compound; symmetry; theory; calculated minimum direct band gap [eV]
SrZrSe₃ (strontium zirconium selenide); Pnma; HSE03; 0.697